Q: What does r2SCAN+rVV10 give for a neutral In atom on Al's site in clean AlAs(001)-c(4×4)β surface (1.28 nm² cell)?
A: The d$_{mean}$ of the In–host bonds, In in the 3rd atomic layer is 2.65 Å, the mean In-host bond length, fifth atomic layer is 2.61 Å, the mean length of the In atom's bonds to the host (in the seventh atomic layer) is 2.61 Å and the mean In–host bond length in the ninth atomic layer is 2.60 Å.